r²SCAN run on ZrRhZnIn [F-43m] finished: lattice parameter a = 6.508 Å, ρ = 9.022 g cm⁻³, mean distance to the closest neighbouring atom = 2.818 Å, closest atom–atom distance = 2.818 Å
PBEsol run on W-Mn-Ga compound WMn2Ga [P4/mmm] finished: lattice parameter a = 2.975 Å, c = 5.656 Å, ρ = 12.06 g cm⁻³, mean distance to the closest neighbouring atom = 2.534 Å, closest atom–atom distance = 2.533 Å
r²SCAN run on CrTa2NbC4 [R3m], W substituting for Nb, 1 in 4 finished: lattice parameter a = 3.134 Å, c = 29.94 Å, ⟨d⟩ from the doped site to its 6 NNs = 2.194 Å, relative variation of the volume per atom = -0.531 %
PBEsol run on palladium indium antimonide (Pd6InSb) [P-6m2] finished: lattice parameter a = 5.642 Å, c = 4.556 Å, ρ = 11.57 g cm⁻³, mean distance to the closest neighbouring atom = 2.798 Å, mean nearest-neighbour (NN) distance of palladium for a coordination number of 12 = 2.810 Å
r²SCAN run on SnGe11 [Cm], Bi substituting for Sn, 1 in 4 finished: lattice parameter a = 17.81 Å, unit-cell parameter b = 4.080 Å, c = 8.170 Å, ⟨d⟩ from the doped site to its 4 NNs = 2.712 Å, relative variation of the volume per atom = 1.124 %
PBEsol run on In2Ga6N7Sb [Pm] finished: lattice parameter a = 5.310 Å, unit-cell parameter b = 3.197 Å, c = 13.49 Å
r²SCAN run on WGe2 [I4/mmm], Pb substituting for W, 11.1% Pb finished: lattice parameter a = 3.385 Å, c = 8.321 Å, ⟨d⟩ from the doped site to its 10 NNs = 2.884 Å, relative variation of the volume per atom = 5.546 %
r²SCAN run on rhodium tin antimonide (Rh6SnSb) [Fm-3m] finished: lattice parameter a = 7.851 Å
HSE06 run on K2NiF4-type Ca2SiO4 [I4/mmm], Se substituting for Si, 1 in 5 finished: lattice parameter a = 3.634 Å, c = 11.71 Å, ⟨d⟩ from the doped site to its 6 NNs = 1.960 Å, relative variation of the volume per atom = 4.565 %
r2SCAN+rVV10 run on alpha-SnO [P4/nmm], Mn substituting for Sn, 1 in 16 finished: lattice parameter a = 3.785 Å, c = 4.732 Å, ⟨d⟩ from the doped site to its 4 NNs = 2.083 Å, relative variation of the volume per atom = -1.081 %
r²SCAN run on zirconium sulfide (ZrS) [P4/nmm], substitutional chlorine on the sulfur site, sublattice concentration 1/16 finished: lattice parameter a = 3.593 Å, c = 5.602 Å, ⟨d⟩ from the doped site to its 6 NNs = 2.802 Å, relative variation of the volume per atom = 0.505 %
r²SCAN run on cesium silver carbide (CsAgC2) [P4_2/mmc], substitutional silicon on the carbon site, sublattice concentration 1/16 finished: lattice parameter a = 5.312 Å, c = 8.622 Å, mean distance between the dopant and the closest atom = 1.655 Å, relative variation of the volume per atom = 0.342 %